Simulation summary

FeLaGe3 in I4mm was studied in DFT (r2SCAN), where its bulk modulus B equals 85 GPa.
Pb2Bi2Te5 in P-3m1 was studied in r2SCAN+rVV10, where its atomic volume equals 35 A^3/atom.
Within r2SCANh, Hg7Cu16PbGe8S32 in Cm is found to have an atomic volume of 20 A^3/atom.
In4AsTe3 in I4/mmm was studied in r2SCAN+rVV10, where its formation energy per atom equals -0.3 eV atom⁻¹.